First-principles data

The 18 Zn atoms in non-crystalline In–Ga–Zn oxide with [In]:[Ga]:[Zn] = 1:2:1 (sample 8, generated by quenching, no defect introduced) was studied in DFT (r2SCAN) (remark: not checked against measurements; a learned potential made the glass), where its standard deviation of per-atom Zn 1s binding-energy shifts in the initial-state approximation equals 0.26 eV, its lowest Zn 1s binding energy relative to the mean over Zn atoms (initial state) equals -0.52 eV and its maximum initial-state Zn 1s binding-energy shift relative to the mean over these atoms equals 0.43 eV.